Task: estimate the hybrid DFT (HSE06) result for a (10-10) film of CoFe3Ta2 (film thickness ~12 Å, plane indexed on the ordered lattice, Mn replacing the outermost Fe atoms).
Answer: DOS near E_F (about ±0.2 eV) 0.514 states/eV per atom, electron spin polarization in an energy window around E_F 9.22 % and largest atomic spin magnetic moment 3.923 Bohr magnetons

Q: What does DFT (LDA) give for the (100) face of Cu2RhSc (space group I4/mmm) (7.3 Å slab)?
A: The DOS near E_F (about ±0.2 eV) is 0.355 states/eV per atom.

Task: estimate the rVV10 result for HfNbS2Te2 (space group P2/m).
Answer: DOS near E_F (about ±0.2 eV) 0.567 states/eV per atom, G_H 21.60 GPa, VRH Young's modulus 54.00 GPa and polycrystalline Poisson's ratio ν (Hill average) 0.250

Task: estimate the DFT (PBEsol) result for the (010) face of Ag2AlMn2S6 (space group C2/m) (5.1 Å slab).
Answer: DOS near E_F (about ±0.2 eV) 0.429 states/eV per atom, electron spin polarization in an energy window around E_F -16.48 % and largest atomic spin magnetic moment 2.952 Bohr magnetons

Q: What does rVV10 give for a sheet of MnSeTe (space group P3m1) (1 layer)?
A: The DOS near E_F (about ±0.2 eV) is 0.601 states/eV per atom, the electron spin polarization in an energy window around E_F is -9.48 %, the largest atomic spin magnetic moment is 2.908 Bohr magnetons, the MAE per unit area of the film (positive for easy axis) is 1.558 mJ/m² and the orbital contribution to the magnetic moment of the most magnetic element is 0.053 Bohr magnetons.

Task: estimate the HISS result for the (10-10) face of AgCa2Mg3 (space group P6_3/mmc) (15.8 Å slab).
Answer: DOS near E_F (about ±0.2 eV) 0.583 states/eV per atom

Task: estimate the WC result for the (001) face of LuO3V (space group Pnma) (10.3 Å slab).
Answer: DOS near E_F (about ±0.2 eV) 0.446 states/eV per atom, electron spin polarization in an energy window around E_F 100 % and largest atomic spin magnetic moment 1.813 Bohr magnetons

Q: What does vdW-DF2 give for Hf2NTi (space group Immm)?
A: The DOS near E_F (about ±0.2 eV) is 0.660 states/eV per atom and the average v_F is 3.132 10⁵ m/s.

Q: What does r2SCAN+rVV10 give for the (110) surface of Ti3FeIr2 (space group P4/mmm) (8.2 Å film) (remark: doubtful)?
A: The DOS near E_F (about ±0.2 eV) is 0.652 states/eV per atom, the electron spin polarization in an energy window around E_F is -21.68 % and the largest atomic spin magnetic moment is 2.551 Bohr magnetons.

Q: What does DFT (r2SCAN) give for the (100) face of In3La2Rh2 (space group C2/m) (14.1 Å slab)?
A: The DOS near E_F (about ±0.2 eV) is 0.728 states/eV per atom.

Q: What does r2SCAN+D3(BJ)-ATM give for the (110) face of GeRh2Zn (space group Fm-3m) (4.2 Å slab)?
A: The DOS near E_F (about ±0.2 eV) is 0.512 states/eV per atom.

Task: estimate the HSE12s result for the (110) face of IrNbTiV (space group F-43m) (8.7 Å slab).
Answer: DOS near E_F (about ±0.2 eV) 0.617 states/eV per atom

Task: estimate the hybrid DFT (HSE06) result for Mo3Nb2 (space group P4/mmm).
Answer: DOS near E_F (about ±0.2 eV) 0.506 states/eV per atom

Task: estimate the HISS result for the (010) face of CoNi2Te2 (space group Ibam) (5.2 Å slab).
Answer: DOS near E_F (about ±0.2 eV) 0.524 states/eV per atom

Task: estimate the LDA (VWN) result for the (001) face of rocksalt NTh (15.4 Å slab).
Answer: DOS near E_F (about ±0.2 eV) 0.467 states/eV per atom

Q: What does DFT (PBEsol) give for the (010) face of double perovskite CeIrO6Sr2 (11.7 Å slab)?
A: The DOS near E_F (about ±0.2 eV) is 0.414 states/eV per atom, the electron spin polarization in an energy window around E_F is -43.75 % and the largest atomic spin magnetic moment is 0.416 Bohr magnetons.

Task: estimate the DFT (r2SCAN) result for the (110) face of Ni4Sc5Zn (space group P4/mmm) (8.9 Å slab).
Answer: DOS near E_F (about ±0.2 eV) 0.712 states/eV per atom

Task: estimate the BLYP result for the (100) face of HfRuSi (space group Pnma) (6.4 Å slab).
Answer: DOS near E_F (about ±0.2 eV) 0.978 states/eV per atom

Task: estimate the DFT (PBEsol) result for the (100) face of Ag2Au6Zn3 (space group C2/m) (4.6 Å slab).
Answer: DOS near E_F (about ±0.2 eV) 0.267 states/eV per atom

Task: estimate the DFT (PBEsol) result for the (010) surface of TaAu5 (space group Amm2) (8.4 Å film) (remark: doubtful: the cells may differ in a second way, such as a distortion that only some of them made, so their differences needn't come from the stated change).
Answer: DOS near E_F (about ±0.2 eV) 0.464 states/eV per atom

Q: What does OFR2 give for GeTi5 (space group Cmmm)?
A: The DOS near E_F (about ±0.2 eV) is 1.026 states/eV per atom.

Task: estimate the DFT (PBEsol) result for a (001) film of ZrAgAl (about 11 Å thick (on the ordered crystal's own axes)).
Answer: DOS near E_F (about ±0.2 eV) 0.693 states/eV per atom

Task: estimate the r2SCAN+SOC result for the (100) face of PSiTa (space group P4/nmm) (8.5 Å slab).
Answer: DOS near E_F (about ±0.2 eV) 0.390 states/eV per atom

Task: estimate the DFT (r2SCAN) result for a (111) film of In2La6N (~12 Å thick, indexed on the ordered crystal's axes).
Answer: DOS near E_F (about ±0.2 eV) 1.052 states/eV per atom

Task: estimate the DFT (LDA) result for Ge6MoTi2 (space group C222).
Answer: DOS near E_F (about ±0.2 eV) 0.316 states/eV per atom

Task: estimate the HISS result for Bi2PtSe (space group R-3m).
Answer: DOS near E_F (about ±0.2 eV) 0.427 states/eV per atom and average v_F 10.58 10⁵ m/s

Q: What does DFT (LDA) give for the (100) face of Rh2SnY (space group I4/mmm) (11.1 Å slab)?
A: The DOS near E_F (about ±0.2 eV) is 0.424 states/eV per atom.

Q: What does DFT (PBEsol) give for As4B2In3P (space group Imm2)?
A: The DOS near E_F (about ±0.2 eV) is 0.083 states/eV per atom.

Task: estimate the r2SCAN-L result for the (001) face of Ni4Ru (space group Immm) (6.2 Å slab).
Answer: DOS near E_F (about ±0.2 eV) 1.217 states/eV per atom

Q: What does HISS give for a (100) film of Al5Pd2Zr (film thickness ~10 Å, plane indexed on the ordered lattice, In replacing the outermost Al atoms) (remark: doubtful)?
A: The DOS near E_F (about ±0.2 eV) is 0.294 states/eV per atom.

Task: estimate the r2SCAN+D3(BJ) result for the (10-10) face of Bi2PTi6 (space group P-62m) (18.8 Å slab).
Answer: DOS near E_F (about ±0.2 eV) 0.828 states/eV per atom

Task: estimate the DFT (r2SCAN) result for the (100) surface of Ti3GaN (space group P4/mbm) (8.5 Å film).
Answer: DOS near E_F (about ±0.2 eV) 0.984 states/eV per atom